| crystal | space group | method | shear modulus G [GPa] | elastic modulus [GPa] |
|---|---|---|---|---|
| Ba2 Co1 N1 | I4/mcm, tetragonal | PBEsol | 24 | 62 |
| SiN2 | Pa-3 | r2SCAN | 369 | 820 |